{"formula": "MgPb3Se2Te2", "sg": "No. 160", "case": "neutral Pb vacancy (VPb) (site 2 of 3), relative to the pure elements, supercell of 32 atoms", "xc": "r2SCAN+rVV10", "formation energy [eV]": 2.22}
{"formula": "NiAgCu4Al2", "sg": "No. 160", "case": "neutral Al-on-Cu antisite (AlCu) (next to 3 Ag, 6 Al, 2 Cu and 3 Ni), relative to the pure elements, supercell of 32 atoms", "xc": "r2SCAN+rVV10", "formation energy [eV]": -0.64}
{"formula": "CoNbGe2", "sg": "No. 129", "case": "neutral Ge-on-Co antisite (GeCo), relative to the pure elements, supercell of 32 atoms", "xc": "SevenNet-l3i5 (machine-learned potential)", "formation energy [eV]": 1.25}
{"formula": "Ir3Cu", "sg": "No. 123", "case": "neutral Ir-on-Cu antisite (IrCu), Cu-rich environment, 32 atoms per supercell", "xc": "mBEEF", "remark": "doubtful: it includes the strain energy of another functional's geometry", "formation energy [eV]": -0.02}
{"formula": "VMoIr6", "sg": "No. 187", "case": "neutral Ir vacancy (Vac_Ir) (site 2 of 2), relative to the pure elements, supercell of 24 atoms", "xc": "r2SCAN+SOC", "remark": "doubtful: it includes the strain energy of another functional's geometry", "formation energy [eV]": 2.66}
{"formula": "antarcticite (CaH12O6Cl2)", "case": "neutral Cl vacancy (VCl), relative to the pure elements, supercell of 42 atoms", "xc": "WC", "remark": "doubtful: it includes the strain energy of another functional's geometry", "formation energy [eV]": 4.28}
{"formula": "Cs2NaMnH6", "sg": "No. 164", "case": "neutral Cs self-interstitial (Cs_i), relative to the pure elements, supercell of 60 atoms", "xc": "r2SCAN+rVV10", "formation energy [eV]": 1.60}
{"formula": "NbMo3Se8", "sg": "P-6m2", "case": "neutral Mo vacancy (site 1 of 2), 36-atom cell, from the pure elements", "xc": "MACE-MPA-0 (machine-learned potential)", "remark": "doubtful: it includes the strain energy of another functional's geometry", "formation energy [eV]": 3.82}
{"formula": "InGa5Al2N8", "sg": "No. 21", "case": "neutral N-on-Ga antisite (NGa) (site 2 of 3), relative to the pure elements, supercell of 32 atoms", "xc": "r2SCAN", "formation energy [eV]": 7.40}
{"formula": "Mg4LaZn8", "sg": "No. 12", "case": "neutral Zn vacancy (VZn) (site 2 of 4), relative to the pure elements, supercell of 26 atoms", "xc": "r2SCAN", "formation energy [eV]": 1.15}
{"formula": "LaIrSb", "sg": "No. 157", "case": "neutral Sb-on-Ir antisite (SbIr) (next to 6 La and 3 Sb), relative to the pure elements, supercell of 27 atoms", "xc": "r2SCAN", "formation energy [eV]": 1.20}
{"formula": "SrMgAl3", "sg": "No. 119", "case": "neutral Mg-on-Al antisite (MgAl) (4-fold site), relative to the pure elements, supercell of 45 atoms", "xc": "PBEsol", "formation energy [eV]": 0.37}
{"formula": "Hf2Mo3Si", "sg": "No. 194", "case": "neutral Mo vacancy (VMo), relative to the pure elements, supercell of 36 atoms", "xc": "PBEsol", "formation energy [eV]": 2.81}
{"formula": "kingstonite (Rh3S4)", "case": "neutral S vacancy (VS) (site 1 of 4), S-rich environment, 42 atoms per supercell", "xc": "r2SCAN", "formation energy [eV]": 2.66}
{"formula": "Ti2MnFeRh2Al2", "sg": "P-4m2", "case": "neutral Mn-on-Ti antisite, 32-atom cell, from the pure elements", "xc": "PBEsol", "remark": "doubtful: the run may have ended in a false, metastable or unconverged electronic or spin state", "formation energy [eV]": 1.41}
{"formula": "NbMoCr4", "sg": "F-43m", "case": "neutral Mo-on-Cr antisite, 24-atom cell, from the pure elements", "xc": "r2SCAN", "formation energy [eV]": 0.25}
{"formula": "TaV2Si6", "sg": "No. 21", "case": "neutral vanadium vacancy (Vac_V), relative to the pure elements, supercell of 36 atoms", "xc": "HSE06", "remark": "doubtful: it includes the strain energy of another functional's geometry", "formation energy [eV]": 3.74}
{"formula": "RuCoNi2Si8", "sg": "I4/mmm", "case": "neutral Si vacancy (site 1 of 2), 24-atom cell, from the pure elements", "xc": "PBEsol", "remark": "doubtful: it relaxed to a cell whose proportions differ from the given one's by over 8%", "formation energy [eV]": 2.08}
{"formula": "Hf2ZrPd9", "sg": "P4/mmm", "case": "neutral Hf vacancy, 24-atom cell, from the pure elements", "xc": "HSE06", "remark": "doubtful: it includes the strain energy of another functional's geometry", "formation energy [eV]": 3.90}
{"formula": "ScPt2Zn", "sg": "P4/mmm", "case": "neutral Zn-on-Pt antisite, 32-atom cell, from the pure elements", "xc": "PBEsol", "formation energy [eV]": 1.45}
{"formula": "Hf4SSe5Te2", "sg": "No. 156", "case": "neutral Te-on-Se antisite (TeSe) (site 2 of 5), relative to the pure elements, supercell of 36 atoms", "xc": "rev-vdW-DF2", "formation energy [eV]": 0.91}
{"formula": "LiF (lithium fluoride)", "sg": "No. 139", "case": "neutral F vacancy (VF), -1.6% biaxial (001) strain, 32-atom supercell, F-rich conditions", "xc": "SevenNet-0 (machine-learned potential)", "formation energy [eV]": 5.82}
{"formula": "La2Au4Ga3Sb", "sg": "P-4m2", "case": "neutral Ga-on-La antisite, 30-atom cell, from the pure elements", "xc": "r2SCAN+SOC", "remark": "doubtful: it includes the strain energy of another functional's geometry", "formation energy [eV]": 4.00}
{"formula": "BaLaNO", "sg": "No. 26", "case": "neutral N self-interstitial (N_i), relative to the pure elements, supercell of 32 atoms", "xc": "r2SCAN+D3(BJ)-ATM", "remark": "doubtful: it relaxed to a cell whose proportions differ from the given one's by over 8%", "formation energy [eV]": 0.22}
{"formula": "TiPt5P", "sg": "No. 123", "case": "neutral Ti self-interstitial (Ti_i), relative to the pure elements, supercell of 28 atoms", "xc": "BEEF-vdW", "remark": "doubtful: it includes the strain energy of another functional's geometry", "formation energy [eV]": 2.79}
{"formula": "AuAg4In7", "sg": "No. 38", "case": "neutral Au self-interstitial (Au_i), relative to the pure elements, supercell of 24 atoms", "xc": "HSE06", "remark": "doubtful: it includes the strain energy of another functional's geometry", "formation energy [eV]": -0.27}
{"formula": "Zr2Al2Si2C5", "sg": "No. 166", "case": "neutral Si-on-Zr antisite (SiZr), relative to the pure elements, supercell of 33 atoms", "xc": "optB88-vdW", "remark": "doubtful: it includes the strain energy of another functional's geometry", "formation energy [eV]": 3.82}
{"formula": "FeRh2Al3", "sg": "No. 123", "case": "neutral Fe-on-Rh antisite (FeRh), relative to the pure elements, supercell of 24 atoms", "xc": "PBEsol", "formation energy [eV]": 1.67}
{"formula": "Hf3Rh4In", "sg": "No. 166", "case": "neutral Hf-on-Rh antisite (HfRh) (8-fold site), relative to the pure elements, supercell of 32 atoms", "xc": "TM", "remark": "doubtful: it includes the strain energy of another functional's geometry", "formation energy [eV]": 2.52}
{"formula": "ZrPd5Ag2", "sg": "I4/mmm", "case": "neutral Pd-on-Ag antisite, 32-atom cell, from the pure elements", "xc": "PET-OMAD-S (machine-learned potential)", "formation energy [eV]": -0.02}
{"formula": "Ti2MoAu", "sg": "No. 225", "case": "neutral Au-on-Ti antisite (AuTi), relative to the pure elements, supercell of 32 atoms", "xc": "r2SCAN-L", "remark": "doubtful: it includes the strain energy of another functional's geometry", "formation energy [eV]": 1.09}
{"formula": "Be2Hf", "sg": "No. 191", "case": "neutral Be vacancy (VBe), Hf-rich environment, 36 atoms per supercell", "xc": "PET-MAD-S 1.6 (machine-learned potential)", "formation energy [eV]": 1.34}